Calculated properties

With HSE06-D3(BJ)//r2SCAN+rVV10, we obtain for a neutral N atom on P's site in InP(001)-2×2:H (one H atom per surface dimer, 1.39 nm² supercell) (remark: r2SCAN+rVV10 missed its lab check) a segregation energy from the ninth atomic layer to the top atomic layer (a covered site) (negative if favourable) of -0.74 eV, a segregation energy from the ninth atomic layer to the top atomic layer (a threefold site next to one anion) (negative if favourable) of -0.38 eV, a segregation energy from the ninth atomic layer to the third atomic layer (negative if favourable) of -0.57 eV, a segregation energy from the ninth atomic layer to the fifth atomic layer (negative if favourable) of -0.03 eV and a segregation energy from the ninth atomic layer to the seventh atomic layer (negative if favourable) of -0.16 eV.
With HSE06-D3(BJ)//r2SCAN+rVV10, we obtain for a neutral C atom on P's site in GaP(001)-2×2:H (one H atom per surface dimer, 1.18 nm² supercell) (remark: r2SCAN+rVV10 missed its lab check) a segregation energy from the ninth atomic layer to the top atomic layer (a covered site) (negative if favourable) of -0.94 eV, a segregation energy from the ninth atomic layer to the top atomic layer (a threefold site next to one anion) (negative if favourable) of -0.43 eV, a segregation energy from the ninth atomic layer to the third atomic layer (negative if favourable) of -0.40 eV, a segregation energy from the ninth atomic layer to the fifth atomic layer (negative if favourable) of -0.03 eV and a segregation energy from the ninth atomic layer to the seventh atomic layer (negative if favourable) of -0.09 eV.
Calculations on a neutral S atom on P's site in InP(001)-2×2:H (one H atom per surface dimer, 1.39 nm² supercell) with rev-vdW-DF2//r2SCAN+rVV10 (remark: r2SCAN+rVV10 missed its lab check; includes a rearrangement of the surface) yield a segregation energy from the ninth atomic layer to the top atomic layer (a covered site) (negative if favourable) of 0.21 eV and a segregation energy from the ninth atomic layer to the top atomic layer (a threefold site next to one anion) (negative if favourable) of -0.06 eV.
Calculations on a neutral Sb atom on P's site in InP(001)-2×2:H (one H atom per surface dimer, 1.39 nm² supercell) with HSE06-D3(BJ)//r2SCAN+rVV10 (remark: r2SCAN+rVV10 missed its lab check) yield a segregation energy from the ninth atomic layer to the top atomic layer (a covered site) (negative if favourable) of 0.03 eV, a segregation energy from the ninth atomic layer to the top atomic layer (a threefold site next to one anion) (negative if favourable) of -0.65 eV, a segregation energy from the ninth atomic layer to the third atomic layer (negative if favourable) of -0.51 eV, a segregation energy from the ninth atomic layer to the fifth atomic layer (negative if favourable) of -0.04 eV and a segregation energy from the ninth atomic layer to the seventh atomic layer (negative if favourable) of -0.11 eV.